Calculated properties

- corundum (Al₂O₃), N(O)-Cl(O), charge 0, atom: Al with 4 O at 1.78 to 2.10 Å, 1 N at 1.90 Å and 1 Cl at 2.28 Å, 1.9 Å from the defect: HSE06 ΔSCF on r2SCAN geometries (remark: such values missed their lab check, which had only other elements) ΔEB(Al 2p) relative to the perfect crystal -0.47 eV
- a-Al₂O₃-coated a-InGaZnO₄, Al atom (bonded to 1 F at 1.73 Å and 3 O at 1.74 to 1.75 Å; bonded to the added F; 3.7 Å into the amorphous Al2O3 from the interface) at an O vacancy with added F (charge +1; 2.3 Å into the amorphous Al2O3 from the interface) in a stack: PBEsol ΔSCF on HSE06 geometries (remark: atoms' shifts narrowly missed their lab check; one small model of the interface; the frozen core made Al's shifts 12% off in test molecules) change in the same atom's Al 2p binding energy on introducing the defect 0.64 eV, contribution of initial-state effects to the aluminum 2p XPS shift compared with the same atom without the defect 0.52 eV, final-state contribution to the Al 2p core-level shift relative to the same atom without the defect 0.12 eV
- wurtzite AlN in P6₃mc, Hᵢ-v(N), charge -2, atom: Al with 3 N at 1.92 to 1.97 Å, 1.9 Å from the defect: HSE06 ΔSCF on r2SCAN geometries (remark: such values missed their lab check, which had only other elements) ΔEB(Al 2p) relative to the perfect crystal -1.83 eV
- Al₀.₂₅Ga₀.₇₅N(0001)–Al₂O₃ interface structure, Al atom (bonded to 5 O at 1.83 to 1.91 Å; 4.2 Å into the amorphous Al2O3 from the interface at the Ga face (0001) of Al0.25Ga0.75N) in a stack: PBEsol ΔSCF on HSE06 geometries (remark: atoms' shifts narrowly missed their lab check; one small model of the interface; the glass has partly ordered; the frozen core made Al's shifts 12% off in test molecules; includes this model's interface dipole) Al 2p chemical shift from the average binding energy in the bulk-like region of the Al₀.₂₅Ga₀.₇₅N 0.95 eV, ΔEB(Al 2p, initial state) relative to the Al₀.₂₅Ga₀.₇₅N interior mean 0.26 eV, screening contribution to the Al 2p binding energy shift relative to the average in the Al₀.₂₅Ga₀.₇₅N interior 0.69 eV